| Crystal | Symmetry | System | Theory | Remark | Result |
|---|---|---|---|---|---|
| WSiGe | Pmmn | (010) surface, 8.1 Å film | revPBE | - | mean density of states in a window of roughly ±0.2 eV centred on EF 0.693 states/eV per atom |
| AuAg3 | P63/mmc | (0001) surface, 4.8 Å film | PBE | doubtful | mean density of states in a window of roughly ±0.2 eV centred on EF 0.281 states/eV per atom |
| IrPtSi2 | P21/m | - | r2SCAN | - | mean density of states in a window of roughly ±0.2 eV centred on EF 0.125 states/eV per atom |
| GaAlSb2 | Cm | - | r2SCAN | - | mean density of states in a window of roughly ±0.2 eV centred on EF 0.389 states/eV per atom |
| MoGeSi | I4mm | - | PBE | - | mean density of states in a window of roughly ±0.2 eV centred on EF 0.138 states/eV per atom; shear modulus (VRH average) 149.5 GPa; E_Hill 351.8 GPa; stiffness matrix element C11 337.6 GPa; stiffness matrix element C12 112.8 GPa; stiffness matrix element C13 86.12 GPa |
| Au2CuSn3 | P-3m1 | (10-10) surface, 11.1 Å film | r2SCAN | - | mean density of states in a window of roughly ±0.2 eV centred on EF 0.430 states/eV per atom |
| PtNi2Al3 | Cmmm | (010) surface, 12.3 Å film | PBEsol | - | mean density of states in a window of roughly ±0.2 eV centred on EF 0.395 states/eV per atom |
| B1 InN | - | (001) surface plane, 11.6 Å slab | PBEsol | - | mean density of states in a window of roughly ±0.2 eV centred on EF 0.156 states/eV per atom |
| orthorhombic Ni2Ge | - | (100) surface plane, 10.3 Å slab | PBEsol | - | mean density of states in a window of roughly ±0.2 eV centred on EF 0.629 states/eV per atom |
| tetragonal WSi2 | - | - | PBE | doubtful | mean density of states in a window of roughly ±0.2 eV centred on EF 0.085 states/eV per atom |
| HfNbC2 | R-3m | (10-10) surface plane, 3.7 Å slab | PBEsol | - | mean density of states in a window of roughly ±0.2 eV centred on EF 0.318 states/eV per atom |
| rock salt VC | - | (001) surface plane, 18.5 Å slab | revPBE | - | mean density of states in a window of roughly ±0.2 eV centred on EF 0.544 states/eV per atom |